SCAN+rVV10 predicts that the Pb_{Al} defect in AlLiO4Zn2 in I-42m (1 of 5 replaced) has a total spin moment per cell of 1 Bohr magnetons and a largest single-site spin moment (m_max) of 0.159 Bohr magnetons.
TASK gives the Ni_{C} defect in cubic diamond (C) (1 of 54 replaced) (remark: doubtful) a total spin moment per cell of 1.999 Bohr magnetons and a largest single-site spin moment (m_max) of 0.989 Bohr magnetons.
DFT (PBEsol) gives the La_{Gd} defect (site 2 of 3) in B-type Gd2O3 (1 of 12 replaced) a total spin moment per cell of 77 Bohr magnetons and a largest single-site spin moment (m_max) of 6.778 Bohr magnetons.
rev-vdW-DF2 gives the V_{Se}^× defect (site 2 of 5) in Hf4S3Se5 in Pm (24-atom host supercell) (remark: doubtful: the moment doesn't fit the electron count, so bands are partly filled on this k-mesh) a total spin moment per cell of 1.611 Bohr magnetons and a largest single-site spin moment (m_max) of 0.230 Bohr magnetons.
TM predicts that Ta substituting for Cd in CdSiP2 in I-42d (1 in 10) has a total spin moment per cell of 0.997 Bohr magnetons and a largest single-site spin moment (m_max) of 0.498 Bohr magnetons.
LDA+U predicts that the Cs_{Ba} defect in BaCrO4 in I4_1/amd (1 of 6 replaced) (remark: doubtful) has a total spin moment per cell of 0.356 Bohr magnetons and a largest single-site spin moment (m_max) of 0.038 Bohr magnetons.
GAM gives Mo substituting for Ga in delafossite CuGaO2 in R-3m (25% Mo) a total spin moment per cell of 3 Bohr magnetons and a largest single-site spin moment (m_max) of 2.570 Bohr magnetons.
DFT (PBEsol) gives the V_{O}^× defect (site 3 of 7) in CuGd2O14S2Te2 in P-1 (42-atom host supercell) a total spin moment per cell of 30 Bohr magnetons and a largest single-site spin moment (m_max) of 6.870 Bohr magnetons.
DFT (PBEsol) predicts that a neutral Sn interstitial in TiSn3S8 in R-3m (24-atom cell) (remark: doubtful) has a total spin moment per cell of 0.196 Bohr magnetons and a largest single-site spin moment (m_max) of 0.047 Bohr magnetons.
BLYP predicts that the Re_{Zn} defect in O2Zn in Pa-3 (1 of 8 replaced) has a total spin moment per cell of 7 Bohr magnetons and a largest single-site spin moment (m_max) of 0.606 Bohr magnetons.
DFT (r2SCAN) gives a neutral N vacancy (next to 1 Ge and 3 Zr) in Zr3Ge2SiN8 in Imm2 (28-atom cell) (remark: doubtful: the moment doesn't fit the electron count, so bands are partly filled on this k-mesh) a total spin moment per cell of 0.707 Bohr magnetons and a largest single-site spin moment (m_max) of 0.064 Bohr magnetons.
hybrid DFT (HSE06) predicts that the Ca_{La} defect (4-fold site) in La3NbO7 in Cmcm (16.7% Ca doping) has a total spin moment per cell of 1 Bohr magnetons.
HISS gives a neutral P vacancy (site 1 of 4) in In7GaP4As4 in R3m (48-atom cell) (remark: doubtful) a total spin moment per cell of 1 Bohr magnetons.
r2SCAN+rVV10 predicts that the Cl_{O} defect (site 1 of 2) in Rh2O3(II)-type Fe2O3 (1 of 24 replaced) (remark: doubtful: the moment doesn't fit the electron count, so bands are partly filled on this k-mesh) has a total spin moment per cell of 77.19 Bohr magnetons and a largest single-site spin moment (m_max) of 4.056 Bohr magnetons.
r2SCAN+rVV10 predicts that the Bi_{Se} defect in F2La2OSe in R-3m (16.7% Bi doping) has a total spin moment per cell of 1 Bohr magnetons and a largest single-site spin moment (m_max) of 0.490 Bohr magnetons.
DFT (LDA) gives In substituting for Hf (site 2 of 4) in Hf4SnS3Se7 in P3m1 (1 in 12) (remark: doubtful) a total spin moment per cell of 0.177 Bohr magnetons and a largest single-site spin moment (m_max) of 0.040 Bohr magnetons.